Computed values

Formula & Symmetry & Case & Method & Calculated bandgap energy [eV] \\
\hline
BaSrHfS4 & Cmmm, orthorhombic & (001) in-plane biaxial strain of -0.5% & HSE06 & 1.5 \\